ordered Ge<sub>0.25</sub>Si<sub>0.75</sub> (space group Pmn2<sub>1</sub>) by GGA-PBEsol -> computed band gap 0.3 eV